Calculated properties

## α-quartz SiO2 [P3221], (Sn_Si–H_i) defect complex, charge 0, spin 1/2, about C1 symmetry, nucleus: O with 2 Si at 1.62 Å, 2.97 Å from the atom with the most spin
DD-PBE0 on HSE06 geometries results
¹⁷O Fermi contact term: -57.3 MHz
axial component of the ¹⁷O hyperfine tensor, (A∥ − A_iso)/2: -6.86 MHz
e²qQ/h for ¹⁷O: -5.56 MHz
∫(ρ↑ − ρ↓) dV over the atom's Voronoi cell: 0.079 electrons

## monoclinic HfO2 [P21/c], Au_Hf, charge 0, spin 1/2, about C1 symmetry, nucleus: O with 3 Hf at 2.07 to 2.15 Å, 2.7 Å from the atom with the most spin
r²SCAN on HSE06 geometries results
remark: this charge is never the stable one; in a test radical the isotropic part was over 25% off the all-electron value
¹⁷O Fermi contact term: -3.58 MHz
axial component of the ¹⁷O hyperfine tensor, (A∥ − A_iso)/2: -4.42 MHz